Computed values

crystal; symmetry; case; theory; workfunction [eV]
(10-11) Li3In2 surface; R-3m; slab thickness = 3.9 Å; AM05; 2.32